SevenNet-l3i5 (machine-learned potential) gives NbZrN (P4/nmm) a C44 of 48.44 GPa, a Poisson's ratio νH in the Hill approximation of 0.256, a longitudinal sound velocity vl (polycrystalline) of 5.293 km s⁻¹, a polycrystalline shear wave velocity of 3.030 km s⁻¹ and a Debye temperature from elastic constants of 408.4 K.